CuAl2 in I4/mcm, free-standing 1.91 nm diameter [001] nanowire, 96 atoms per repeat, as Al64Cu32 by RPBE on rescaled r²SCAN geometries → density of states at the Fermi level 0.422 states/(eV atom)
the gas-phase dissociation Ti(NH2)(NMe2)⁻ → Ti(NH2) + NMe2⁻ by ωB97M-V//ωB97X-D3(BJ) (remark: not checked against measurements) → energy of dissociation at 0 K 3.40 eV
W(CO)₃/W(110) by optB88-vdW//rev-vdW-DF2 (remark: the same calculation in rev-vdW-DF2 missed its lab check) → formation energy w.r.t. W(s) + CH₄(g) + H₂O(g) + H₂(g) 3.15 eV
dissociative electron attachment to gas-phase MoCl₄(NH₂) producing MoCl₄⁻ and NH₂ by r²SCAN-D4//ωB97X-D3(BJ) (remark: not checked against measurements) → Eth (thermochemical, 0 K) -0.30 eV
C₂H₆* dissociation to C₂H₅* + H* at the (111) surface of platinum by harmonic transition-state theory on r²SCAN+rVV10//rev-vdW-DF2 (remark: the same calculation in rev-vdW-DF2 missed its lab check on barriers) → log10 k_fwd (s⁻¹) at 200 °C 7.4, log10 k_fwd (s⁻¹) at 300 °C 8.2, log10 k_fwd (s⁻¹) at 400 °C 8.7, log10 of the reverse rate coefficient in s⁻¹ per surface site at 300 °C, for unit coverages of the reacting species 5.4, log₁₀ of the surface reaction probability per collision from the gas phase at 300 °C -2.6
unsupported 6-cation-layer (001) slab cleaved from ferroelectric o-HfO₂ (Pca21), polar axis c, with 1 × (O replaced by 2 F) on each face per 26 Å² cell, faces named by its polarization as cut by r²SCAN on r²SCAN+rVV10 geometries (remark: not checked against measurements; the film left that phase as it relaxed, and what it became depends on the search; rough, as the bare film leaves this phase) → formation energy of the F-substituted slab from the clean slab and HF with loss of H₂O, per O replaced by 2 F (negative if favourable) -2.575 eV
isolated neutral O–Fe atom pair, lowest electronic state found, relative to the separate atoms by scalar-relativistic PBE0 (remark: not checked against measurements) → E_int at R = 0.125 Å 10136.5 eV, E_int at R = 0.15 Å 7348.6 eV, E_int at R = 0.2 Å 4178.1 eV, E_int at R = 0.25 Å 2579.1 eV, E_int at R = 0.3 Å 1706.8 eV, E_int at R = 0.35 Å 1189.5 eV
wurtzite GaN in which Be replaces 8.33% of the cations and O replaces 8.33% of the anions, stress-free, one quasi-random Ga44Be4N44O4 cell, uniform polarization reversal through the layered hexagonal structure by r2SCAN (remark: not checked against measurements) → activation barrier for ferroelectric switching 440.4 meV per formula unit, ΔE(reversed − initial), same dopant site occupancy 1.8 meV per formula unit, Ps along c (ΔP/2) 132.6 μC/cm2
OH-terminated α-quartz SiO₂(0001) (geminal silanols, 9.7 OH/nm²), etch step (*O)Si(OH)3 + H2O(g) → *OH + Si(OH)4(g) (H2O breaking the last Si-O back bond, with a neighbouring group of the surface as the proton's relay; once the site has reacted with 1 H2O), 1.44 nm² cell by r²SCAN+rVV10 → energy of the highest occupied state of the initial slab, referenced to vacuum -7.94 eV, E_LUMO (slab, before reaction, vs. vacuum) -1.64 eV, Δμz per cell (TS − initial surface, z pointing out of the surface) -0.05 e Å
low-density amorphous structure of InGaZnO₄ at 5.24 grams per cubic centimetre, O atom (of a hydroxyl; neighbours Zn at 1.96 Å (which has 4 O), Zn at 2.01 Å (4 O); H at 0.967 Å; 0.97 Å from the defect) at interstitial H (charge -1; as a hydroxyl; nearest metals Zn at 2.4 Å, Zn at 2.4 Å, Ga at 2.7 Å, In at 3.0 Å and Zn at 3.4 Å) by r²SCAN ΔSCF (remark: a learned potential made the glass; metals trap two of the electrons, and in HSE06 such forms are almost never as stable as charge +1; includes a lasting rearrangement of the glass; without the cell's charged background, about 0.2 eV higher per unit of positive charge) → O 1s core-level binding energy shift relative to the O average in the defect-free film 0.67 eV
SiC in P6₃mc, substitutional Ge on the Si site at the (4,1) stacking fault on the (0001) plane, 4H polytype, Zhdanov numbers counted towards the Si face, charge 0 by PBEsol on rescaled r²SCAN geometries (VASP) (remark: not checked against measurements) → segregation energy E_seg from a hexagonal site in the bulk to the site nearest the stacking-fault plane (negative values indicate attraction) 0.018 eV, minimum segregation energy near the stacking fault (bulk h-site reference, negative for binding) 0.000 eV
LuSi in Cmcm, silicon self-interstitial by r2SCAN (remark: this method missed its lab check on diffusion in compounds) → a-axis diffusion barrier 1.37 eV, sum of defect formation energy and migration barrier along a, stoichiometric crystal at 300 °C 4.88 eV, activation energy for migration along [010] 1.40 eV, Qb (formation plus migration), stoichiometric composition at 300 °C 4.91 eV, migration energy along the c axis 0.98 eV, Q∥c (formation plus migration), stoichiometric crystal at 300 °C 4.48 eV